First-principles data

compound & symmetry & theory & mixing enthalpy with respect to R3̄m ScInSe₂ and R3̄m ScTlSe₂ [meV per atom] \\
\hline
Sc4Tl3InSe8 & R-3m & r2SCANh+SOC & 0.374 \\